Computed values

## TaNbW6Si6Ge2 (Fmm2, No. 42)
DFT-PBE results
mean density of states in a window of roughly ±0.4 eV centred on EF: 0.594 states/eV per atom
mixing energy relative to TaW3Si3Ge and NbW3Si3Ge in the Pmm2 structure: 0.022 meV atom⁻¹

## ordered W0.5Mo0.5Si2 (Imma, No. 74), gallium replacing silicon (next to 3 Mo, 5 Si and 2 W), substitution level 1/24
DFT-r2SCAN results
remark: doubtful
mean density of states in a window of roughly ±0.4 eV centred on EF: 0.133 states/eV per atom

## Pt3TeSSe4 (Cm, No. 8)
GFN1-xTB (tight binding) results
mean density of states in a window of roughly ±0.4 eV centred on EF: 0.188 states/eV per atom
largest normal-mode wavenumber at the simulation cell's Brillouin-zone center: 316.2 cm⁻¹

## VSSe (P6_3mc, No. 186), phosphorus replacing sulfur, substitution level 1/8
PBE+D3(BJ) results
mean density of states in a window of roughly ±0.4 eV centred on EF: 0.645 states/eV per atom

## RuPdSi4 (R-3m, No. 166), neutral ruthenium vacancy defect, 24 atoms/cell
WC results
remark: doubtful
mean density of states in a window of roughly ±0.4 eV centred on EF: 0.357 states/eV per atom

## HfSeTe (P3m1, No. 156), neutral hafnium vacancy defect (next to 6 Se), 36 atoms/cell
DFT (LDA) results
mean density of states in a window of roughly ±0.4 eV centred on EF: 0.401 states/eV per atom

## TiTaAl4 (Amm2, No. 38)
DFT-PBE results
mean density of states in a window of roughly ±0.4 eV centred on EF: 0.424 states/eV per atom

## Fe3Ni2 (C2/m, No. 12), neutral oxygen interstitial, 30 atoms/cell
DFT-PBE results
mean density of states in a window of roughly ±0.4 eV centred on EF: 0.936 states/eV per atom
spin polarization near EF: -33.37 %
M_tot per cell: 53.19 μB
maximum local spin moment: 2.668 μB

## MoReS2Te2 (Imm2, No. 44)
DFT-PBE results
mean density of states in a window of roughly ±0.4 eV centred on EF: 0.408 states/eV per atom

## PtPdTe2Se2 (P3m1, No. 156)
vdW-DF2 results
mean density of states in a window of roughly ±0.4 eV centred on EF: 0.375 states/eV per atom

## Mn3IrN (R-3m)
DFT-PBEsol results
remark: not the ground state
mean density of states in a window of roughly ±0.4 eV centred on EF: 1.205 states/eV per atom
spin polarization near EF: 22.32 %
maximum local spin moment: 2.608 μB

## TiMoSSe3 (P3m1, No. 156)
PBE+D3(BJ) results
mean density of states in a window of roughly ±0.4 eV centred on EF: 0.263 states/eV per atom

## TiMoS4 (P-6m2, No. 187), phosphorus replacing sulfur (next to 3 Mo), substitution level 1/16
PBE+D3(BJ) results
mean density of states in a window of roughly ±0.4 eV centred on EF: 0.369 states/eV per atom

## WTiCAl (R3m, No. 160), neutral titanium vacancy defect, 28 atoms/cell
r2SCAN+SOC results
mean density of states in a window of roughly ±0.4 eV centred on EF: 0.443 states/eV per atom

## RuMo3Si8 (Cmmm), neutral Si vacancy (next to 3 Mo, 1 Ru and 4 Si), 24-atom cell
PW91 results
mean density of states in a window of roughly ±0.4 eV centred on EF: 0.428 states/eV per atom

## AlCu (R-3m), neutral Al vacancy, 32-atom cell
DFT-PBE results
mean density of states in a window of roughly ±0.4 eV centred on EF: 0.353 states/eV per atom